Calculated properties

Compound; Functional; Specific resistance [fΩ m²]
a Σ13(510) grain boundary in Mo with S for its roomy atom; LDA (SIESTA, unrelaxed, basis: double-ζ polarised, transmission mesh ang: 130); 0.7895
Σ9(114) boundary in copper with sulfur substituted at the large-volume site and a host vacancy at the small-volume site; LDA (SIESTA, on a learned potential's structure, single-ζ); 0.5092
Σ11(113) GB in copper; LDA (CP2K, unrelaxed, minimal basis); 0.07261
a (21-30) grain boundary in Ru with S for its tight atom; LDA (CP2K, unrelaxed, basis: double-ζ polarised); 0.9214
(20-21) grain boundary of Ru interstitially co-doped with S at site 1 and O at site 2; r2SCAN (CP2K, on a learned potential's structure); 0.885
(21-30) GB in Ru; LDA (SIESTA, unrelaxed, basis: double-ζ polarised, transmission mesh ang: 130); 0.57
O-doped Ru (10-11) GB (substitutional, tight site); r2SCAN (CP2K, on a learned potential's structure); 0.5365
Ru (10-12) GB with C at both interstitial site 2 and the small-volume substitutional site; r2SCAN (our DFT code, on a learned potential's structure); 0.8604
a Σ19(331) grain boundary in Ir with Cl for its tight atom; LDA (CP2K, on a learned potential's structure); 1.039
O-doped Cu Σ9(221) grain boundary (interstitial site 1); LDA (SIESTA, on a learned potential's structure, basis: double-ζ polarised); 0.8102
a Σ11(113) grain boundary in Cu with C in hole 1 and C for its roomy atom and S for its tight atom, in a 3-fold cell; LDA (SIESTA, on a learned potential's structure, single-ζ); 1.055
Mo Σ11(113) grain boundary with C at interstitial site 1; r2SCAN (our DFT code, on a learned potential's structure); 0.9309